compound & symmetry & functional & remark & result \\
\hline
Mg3PdPt2Ga3 & P-62m & r2SCAN & - & enthalpy of formation -0.69 eV atom⁻¹ \\
tetragonal Zr2ZnAl & P4/mmm & r2SCAN & - & enthalpy of formation -0.38 eV atom⁻¹ \\
orthorhombic CsIn3O5 & Pnma & r²SCAN shifted to the HSE06 gap & - & refractive index at 589 nm for light polarized along a 1.97; index of refraction along b at a wavelength of 589 nm 2.02; n (E ∥ c, λ = 589 nm) 2.00 \\
monoclinic PtRhF6 & C2 & r²SCAN shifted to the HSE06 gap & - & principal refractive index at 589 nm (34° from a) 2.23; index of refraction along b at a wavelength of 589 nm 2.30; refractive index at 589 nm at 29° to the c axis 2.82 \\
orthorhombic K2EuI4 & Pbam & r²SCAN+rVV10 & - & magnetic moment per atom 1.00 μB per atom \\
tetragonal Ca4Pt & I41/amd & r2SCAN & - & interband ε2 at 0.5 eV 64; interband ε2 at 0.75 eV 36; interband ε2 at 1 eV 36; interband ε2 at 1.25 eV 20; interband ε2 at 1.5 eV 13; interband ε2 at 2 eV 5.0 \\
monoclinic Mg2FeTa2O8 & C2/c & r²SCAN+U & - & density of states effective mass for electrons 3.3 m_e; effective density of states in the conduction band at 300 K 1.5e+20 cm⁻³; E(next same-spin CB) − E(lowest CB) 0.00 eV; opposite-spin CB edge relative to the overall CB minimum 0.27 eV; hole DOS effective mass 15 m_e; valence-band effective DOS at 300 K 1.5e+21 cm⁻³ \\
monoclinic Cu3Ag & C2/m & r2SCAN & metallic, and in good metals electrons carry most of the heat & B/G 3.65; P-wave velocity VP 4.46 km/s; shear sound velocity 2.00 km/s; mean sound velocity vm 2.25 km/s; Debye temperature θD 286 K; κph,min 0.85 W/mK \\
yaroshevskite (Cu9V4O18Cl2) & - & r2SCAN & - & elastic shear modulus 30.4 GPa; modulus of elasticity 78.0 GPa; Poisson coefficient 0.28; D_calc 4.27 g/cm3; bulk modulus (K) 50.9 GPa; universal elastic anisotropy index 2.6 \\
rhombohedral Pd2Te3 & R-3m & HSE06 & - & calculated band gap in the presence of spin-orbit coupling 0.00 eV \\
triclinic C20H8NiS12 & P-1 & r²SCAN+rVV10 & - & intensity reflection coefficient at 450 nm 17 %; intensity reflection coefficient at 550 nm 17 %; intensity reflection coefficient at 633 nm 15 %; intensity reflection coefficient at 650 nm 14 % \\
tetragonal Sr2Ir4GeAs3 & P-4m2 & r2SCAN & - & perceptual lightness L* 74; a* 2; color parameter b* 6; C* 7 \\